[r2SCAN meta-GGA] Pd3Cu12Au (P4/mmm): smallest copper–copper separation d_min = 2.59 Å, nearest-neighbour Pd–Cu distance = 2.59 Å, nearest-neighbour Cu–Au distance = 2.61 Å
[r2SCAN meta-GGA] tetragonal In4AgRh5 (P4/mmm, tetragonal): nearest-neighbour Rh–In distance = 2.69 Å, nearest-neighbour Rh–Ag distance = 2.79 Å